second transition state (TS2) for breaking the Si-N bond of the Si3N4 model cluster Si(NHSiH₃)(NH₂)₂-NHSiH₃ with H₂F₃⁻(aq), 3 further explicit waters, etchant at 1 mol/L, associative path; at this point: 2 H transfers; B3LYP-D4/C-PCM; r(Si–N_leaving) 1.726 Å; imag. freq. (abs. value) 1015 cm-1
intermediate 1 for uncatalysed aqueous hydrolysis of the Si-N bond in SiF₃-N(SiH₃)₂ (Si₃N₄ model cluster), 2 further explicit waters, in pure water, associative path; at this point: adduct; B3LYP-D4/C-PCM; r(Si–N_leaving) 1.733 Å; silicon–oxygen distance in the new bond 1.734 Å; ∠(new ligand–central atom–leaving group) 123 degrees
first intermediate in the aqueous cleavage of the Si-N bond of Si(OH)F2-NHSiH3 (a cluster model of silicon nitride) by HO2⁻ (keeping its O-O bond), 3 further explicit waters, etchant at 1 mol/L, associative path; at this point: adduct; B3LYP-D4/C-PCM; r(Si–N_leaving) 1.748 Å
third saddle point along the aqueous-phase hydrolysis of the Si-N bond of the Si(NH₂)₂(OH)-NHSiH₃ cluster (silicon nitride model), 4 further explicit waters, in pure water, associative path; at this point: H transfer; B3LYP-D4/C-PCM; r(Si–N_leaving) 1.907 Å; imag. freq. (abs. value) 891 cm-1
reactant complex of the gas-phase reaction Si(CH3)3(NHSi(CH3)3) + Si(NH2)(OSiH3)3 → Si(CH3)3(NH2) + Si(CH3)3(NHSi(OSiH3)3), singlet; second reactant: a molecular model of an amino group on oxide; surface modeled: silicon oxynitride; ωB97X-D3(BJ); Si-N distance (shorter bond that the reaction breaks) 1.69 Å; Si-N Mayer bond order (shorter bond that the reaction breaks) 1.29; Si-N distance (longer bond that the reaction breaks) 1.74 Å; Si-N Mayer bond order (longer bond that the reaction breaks) 1.03; Si–N distance for the shorter bond formed in the reaction 3.76 Å; Si-N Mayer index, shorter of the reaction's new bonds 0.00
second transition state for Si–N bond breaking in aqueous silicon nitride etching by H2O with the aid of NH₃ (cluster model Si(NHSiH₃)(NH₂)₂-NH₂), 3 further explicit waters, etchant at 1 mol/L, associative path; at this point: H transfer; B3LYP-D4/C-PCM; r(Si–N_leaving) 1.855 Å; imag. freq. (abs. value) 1090 cm-1
fifth intermediate in the aqueous cleavage of the Si-N bond of Si(NH2)3-NH2 (a cluster model of silicon nitride) by H3PO4, 4 further explicit waters, etchant at 1 mol/L, associative path; at this point: adduct; B3LYP-D4/C-PCM; r(Si–N_leaving) 1.939 Å
third intermediate in the aqueous cleavage of the Si-N bond of Si(NH2)2(OH)-NHSiH3 (a cluster model of silicon nitride) by water, 6 further explicit waters, in pure water, associative path; at this point: adduct; B3LYP-D4/C-PCM; r(Si–N_leaving) 1.739 Å
the second intermediate in the aqueous cleavage of the Si-N bond of Si(NH2)2-NH in the ring Si(NH2)2NH(SiH2NH)3 (a cluster model of silicon nitride) by acid hydrolysis with H3O⁺, 3 further explicit waters, etchant at 1 mol/L, associative path; at this point: adduct; B3LYP-D4/C-PCM; r(Si–N_leaving) 1.756 Å; silicon–oxygen distance in the new bond 1.792 Å; ∠(new ligand–central atom–leaving group) 88 degrees
second transition state in the aqueous cleavage of the Si-N bond of SiF2-NH in the ring SiF2NH(SiH2NH)3 (a cluster model of silicon nitride) by H3PO4, 3 further explicit waters, etchant at 1 mol/L, associative path; at this point: Si-N breaks; B3LYP-D4/C-PCM; r(Si–N_leaving) 2.635 Å; imag. freq. (abs. value) 102 cm-1
solute SiF₃-N(CH₃)₂ in liquid H2O, reactant state, dash marks the bond to be attacked; B3LYP-D4/C-PCM; r(Si–N_leaving) 1.660 Å
second transition state in the aqueous cleavage of the Si-N bond of Si(OSiH3)(NH2)2-NHSiH3 (a cluster model of silicon oxynitride) by HF with H3PO4, 3 further explicit waters, etchant at 1 mol/L, its parts already together, associative path; at this point: H transfer; B3LYP-D4/C-PCM; r(Si–N_leaving) 1.749 Å; imag. freq. (abs. value) 328 cm-1
the third intermediate in the aqueous cleavage of the Si-N bond of SiF3-NHSi(OH)3 (a cluster model of silicon nitride) by H3PO4, 3 further explicit waters, etchant at 1 mol/L, associative path; at this point: adduct; B3LYP-D4/C-PCM; r(Si–N_leaving) 1.944 Å
Si(NH₂)₂(OH)-NHSiH₃ (silicon nitride cluster model) + HF₂⁻ in water at the first intermediate of Si-N cleavage, 1 further explicit water, etchant at 1 mol/L, associative path; at this point: adduct; B3LYP-D4/C-PCM; r(Si–N_leaving) 1.740 Å; silicon–fluorine distance in the new bond 1.723 Å; ∠(new ligand–central atom–leaving group) 90 degrees
IM2 in aqueous acid hydrolysis (H₃O⁺) of the Si–N bond of the silicon nitride model cluster SiF₃–NHSiH₃, 4 further explicit waters, etchant at 1 mol/L, associative path; at this point: adduct; B3LYP-D4/C-PCM; r(Si–N_leaving) 1.958 Å; silicon–oxygen distance in the new bond 1.650 Å; ∠(new ligand–central atom–leaving group) 89 degrees
third intermediate in the aqueous cleavage of the Si-N bond of SiF3-NHSi(OH)3 (a cluster model of silicon nitride) by F⁻, 3 further explicit waters, etchant at 1 mol/L, associative path; at this point: adduct; B3LYP-D4/C-PCM; r(Si–N_leaving) 1.986 Å; silicon–oxygen distance in the new bond 1.771 Å; ∠(new ligand–central atom–leaving group) 86 degrees